Calculated properties

C replacing O, with added H, close to the interface of the a-SiO2/a-InGaZnO4 heterostructure, model no. 2, 1.9 Å into the a-InGaZnO4 from interface 1 by TASK (remark: one site in one model; the glass itself may hold the carrier; the passivant doesn't stay bonded at the defect; includes a wider rearrangement of the stack; an unsure charge correction; its depth differs with its charge; the same calculation in HSE06 missed its lab check) → +7/-1 CTL referenced to the VBM of amorphous InGaZnO4 1.91 eV
N on O's site near the interface of amorphous Al2O3 on amorphous InGaZnO4, 6.5 Å into the amorphous InGaZnO4 from interface 1 by HISS (remark: one site in one model; a metastable level in HSE06; the glass itself may hold the carrier; includes a wider rearrangement of the stack; an unsure charge correction; its depth differs with its charge; the same calculation in HSE06 missed its lab check) → +7/+6 CTL referenced to the VBM of amorphous InGaZnO4 2.83 eV